According to PBEsol, the (1 0 0) face of PtSi2Ti (Pmn21) (5.4 Å thick) has a theoretical band gap of 0.00 eV.
At the PBE level, Ge2Pt3SiTi3 (I-4m2) shows a theoretical band gap of 0.87 eV.
At the PBEsol level, the (110) surface of AuInSn2 (P4/mmm) (4.8 Å film) shows a work function φ of 4.27 eV.
At the PW91 level, the (0 0 1) face of Al2Cu (Immm) (16.6 Å thick) (remark: doubtful: it includes the strain energy of another functional's geometry) shows an E_surf of 0.88 J/m2.
At the PBEsol level, a neutral missing N atom (VN) in willemite-II trisilicon tetranitride (28-atom supercell, N-rich conditions) (remark: doubtful: it includes the strain energy of another functional's geometry) shows a formation enthalpy of 5.47 eV.
At the PBE level, a neutral As-on-Ga antisite defect (AsGa) (site 1 of 5) in AlAs2Ga5P4 (P3m1) (cell size N_atoms = 36) shows a mean outward displacement of first-shell atoms from the defect site of 0.101 angstrom and a maximum host-atom displacement of 0.127 angstrom.
At the MACE-MPA-0+D3(BJ) (machine-learned potential) level, a Hg-for-In substitution (HgIn) (site 2 of 3) in ordered In0.6Al0.4As (R3m) (1 out of 12) shows a ΔE_sub of 0.78 eV.
At the PBEsol level, Cu2S2Tl (I4/mmm) shows a cell length a of 3.700 angstrom, a c of 13.37 angstrom, a density of 7.178 g/cm^3, an average nearest-neighbor distance ⟨dNN⟩ of 2.508 angstrom and a shortest interatomic distance of 2.320 angstrom. As measured, it has a = 3.777, c = 13.379 Å.
According to PET-OMat-S (machine-learned potential), CGe3Si4 (P-43m) has a V/N of 18.4 Å³ per atom.
According to PBE, Hg3S4Se2Zn3 (P1) (remark: doubtful: the gap is so narrow that the bands may be inverted) has a harmonic mean of the directional hole effective masses of 0.120 m_e.
According to PBEsol, a Cu-for-Au substitution (CuAu) (next to 6 Ga and 3 Mg) in AuGaMg (P31m) (1 out of 9) has a density of states within about 0.4 eV of the Fermi energy of 0.292 states/eV per atom.
At the PBE level, the (1 1 1) face of L12 Pd3Ti (8.9 Å thick) shows a density of states within about 0.2 eV of the Fermi energy of 0.453 states/eV per atom.
At the HSE06 level, AsIn3P2 (I-4m2) shows a theoretical lowest direct band-gap energy E_dir of 0.831 eV.
According to rigid-ion Morse (force field), Mg3Zn2O5 (C2/m) has a V/N of 9.3 Å³ per atom.
At the r2SCAN level, the (11-20) face of cesium monoxide (R-3m) (10.7 Å thick) shows a theoretical band gap of 0.80 eV. Experiment gives Cs2O (R-3m) a band gap of 2.0 eV (n-type).
According to PBEsol, the (001) surface of GeSiO4 (P21) (14.1 Å film) has an E_surf of 1.58 J/m2.
At the PBEsol level, a neutral missing K atom (VK) in rock salt potassium iodide (cell size N_atoms = 32) shows a mean outward displacement of first-shell atoms from the defect site of 0.066 angstrom and a maximum host-atom displacement of 0.066 angstrom.
At the PET-OMat-S+D3(BJ) (machine-learned potential) level, yttrium(III) chloride (P63/m) shows a ΔHf of -2.60 eV/atom. When YCl3 (C2/m) is measured, the formation enthalpy is -1000 kJ/mol, or -2.5911 eV/atom (single crystal, 298 K).
At the PBEsol level, the (1 0 0) face of ordered Ga0.5Al0.5N (Pmn21) (6.3 Å thick) shows an E_vac − E_CBM of 3.61 eV.
At the PBEsol+D3(BJ) level, a free-standing 2D crystal of BiCaFS2 (P4/nmm) (2-layer-thick film) shows an E_vac − E_CBM of 4.54 eV.
At the WC level, the (11-20) surface of PtAu (P-6m2) (9.7 Å film) (remark: doubtful) shows a density of states within about 0.2 eV of the Fermi energy of 0.676 states/eV per atom.
At the rigid-ion Morse (force field) level, Co2O6SnTi (R3) shows a V/N of 11.0 Å³ per atom.
According to PBE, the (11-20) face of AlGa2N3 (P3m1) (8.0 Å thick) has an E_surf of 1.88 J/m2.
At the PBEsol level, a Mn-for-Zn substitution (MnZn) in ordered ZnS0.5Se0.5 (P-4m2) (dopant: Mn, 25%) shows a net spin magnetization integrated over the cell of 5 μ_B and a largest atomic spin magnetic moment of 4.069 μ_B.